triclinic zinc monoarsenide (ZnAs) (space group P-1) | r2SCAN meta-GGA | ε″ (interband, 3 eV) 15 | ε″ (interband, 5 eV) 12
orthorhombic TaPdGe (space group Pnma) | r2SCAN meta-GGA | ε″ (interband, 3 eV) 14 | ε″ (interband, 5 eV) 11
tetragonal Ba2Pt4ZnIn3 (space group P-4m2) | r2SCAN meta-GGA | ε″ (interband, 3 eV) 9.2 | ε″ (interband, 5 eV) 4.9
hexagonal Sc2Pd3Si (space group P6_3/mmc) | r2SCAN meta-GGA | ε″ (interband, 0.5 eV) 75 | ε″ (interband, 0.75 eV) 58 | ε″ (interband, 1 eV) 36 | ε″ (interband, 1.25 eV) 29 | ε″ (interband, 1.5 eV) 24 | ε″ (interband, 2 eV) 21
monoclinic Zr2Rh2In3 (space group C2/m) | r2SCAN meta-GGA | ε″ (interband, 0.5 eV) 59 | ε″ (interband, 0.75 eV) 38 | ε″ (interband, 1 eV) 34 | ε″ (interband, 1.25 eV) 29 | ε″ (interband, 1.5 eV) 25 | ε″ (interband, 2 eV) 19
tetragonal Ca2Rh5ZnB2 (space group P4/mbm) | r2SCAN meta-GGA | ε″ (interband, 0.5 eV) 58 | ε″ (interband, 0.75 eV) 41 | ε″ (interband, 1 eV) 23 | ε″ (interband, 1.25 eV) 22 | ε″ (interband, 1.5 eV) 19 | ε″ (interband, 2 eV) 15
tetragonal Sr2AuZn4Ge3 (space group P-4m2) | r2SCAN meta-GGA | ε″ (interband, 0.5 eV) 28 | ε″ (interband, 0.75 eV) 18 | ε″ (interband, 1 eV) 21 | ε″ (interband, 1.25 eV) 17 | ε″ (interband, 1.5 eV) 15 | ε″ (interband, 2 eV) 18
hexagonal Y3IrGa3Ge2 (space group P-62m) | r2SCAN meta-GGA | ε″ (interband, 3 eV) 20 | ε″ (interband, 5 eV) 9.5
trigonal ScHf3Sn2C2 (space group P3m1) | r2SCAN meta-GGA | ε″ (interband, 3 eV) 13 | ε″ (interband, 5 eV) 11
monoclinic La6Ge2SiTe3 (space group C2/m) | r²SCAN+rVV10 | ε″ (interband, 0.5 eV) 17 | ε″ (interband, 0.75 eV) 13 | ε″ (interband, 1 eV) 12 | ε″ (interband, 1.25 eV) 12 | ε″ (interband, 1.5 eV) 11 | ε″ (interband, 2 eV) 6.7
monoclinic Ag3Zn (space group C2/m) | r2SCAN meta-GGA | ε″ (interband, 0.5 eV) 67 | ε″ (interband, 0.75 eV) 35 | ε″ (interband, 1 eV) 17 | ε″ (interband, 1.25 eV) 8.1 | ε″ (interband, 1.5 eV) 4.7 | ε″ (interband, 2 eV) 2.5
tetragonal Ba2Ag5Ge3 (space group P-4m2) | r2SCAN meta-GGA | ε″ (interband, 0.5 eV) 39 | ε″ (interband, 0.75 eV) 42 | ε″ (interband, 1 eV) 33 | ε″ (interband, 1.25 eV) 25 | ε″ (interband, 1.5 eV) 21 | ε″ (interband, 2 eV) 22
rhombohedral Ba3Pd7Au2 (space group R-3m) | r2SCAN meta-GGA | ε″ (interband, 0.5 eV) 22 | ε″ (interband, 0.75 eV) 18 | ε″ (interband, 1 eV) 18 | ε″ (interband, 1.25 eV) 26 | ε″ (interband, 1.5 eV) 32 | ε″ (interband, 2 eV) 21
monoclinic MgAg8In2 (space group C2/m) | r2SCAN meta-GGA | ε″ (interband, 0.5 eV) 85 | ε″ (interband, 0.75 eV) 45 | ε″ (interband, 1 eV) 27 | ε″ (interband, 1.25 eV) 17 | ε″ (interband, 1.5 eV) 13 | ε″ (interband, 2 eV) 12
hexagonal Y3Pd2Zn3 (space group P-62m) | r2SCAN meta-GGA | ε″ (interband, 3 eV) 9.8 | ε″ (interband, 5 eV) 6.8
tetragonal BaPtIn2Ge (space group I4mm) | r2SCAN meta-GGA | ε″ (interband, 0.5 eV) 39 | ε″ (interband, 0.75 eV) 19 | ε″ (interband, 1 eV) 17 | ε″ (interband, 1.25 eV) 15 | ε″ (interband, 1.5 eV) 17 | ε″ (interband, 2 eV) 21